Calculated properties

CsRbSiTe3 in C2/m
functional: r²SCAN+rVV10
distance to the next valence band: 0.07 eV

Sc3Ge2S in Immm
functional: DFT (r2SCAN)
shear modulus: 34.4 GPa
Young's modulus: 91.0 GPa
Poisson ratio: 0.32
density: 4.35 g/cm³
hydrostatic bulk modulus: 84.8 GPa
universal anisotropy index: 4.6

Mn2GeC in P63/mmc
functional: DFT (r2SCAN)
electrons per atom (filled shells, Mn 3d): 5.7
band centre from the Fermi level (filled shells, Mn 3d): -2.95 eV
electrons per atom (filled shells, Ge 4s): 1.5
band centre from the Fermi level (filled shells, Ge 4s): -9.37 eV
electrons per atom (filled shells, Ge 4p): 2.9
band centre from the Fermi level (filled shells, Ge 4p): -4.27 eV

Sc3CoSn3 in C2/m
functional: DFT (r2SCAN)
sizes of spin moments (with spin-orbit coupling, Co): 1.19 μB

Ag2RhF6 in P21/c
functional: DFT (r2SCAN)
energy of formation: -1.53 eV per atom

ZnGaON in P1
functional: hybrid DFT (HSE06)
theoretical band gap: 0.48 eV

Na3Mn2HfS6 in C2/m
functional: DFT (r2SCAN)
theoretical band gap with spin-orbit coupling: 0.00 eV

LaIr2SnGe in P4/nmm
functional: DFT (r2SCAN)
mean Bader charge (La): 1.65 e
mean Bader charge (Ir): -1.19 e
mean Bader charge (Sn): 0.49 e
mean Bader charge (Ge): 0.24 e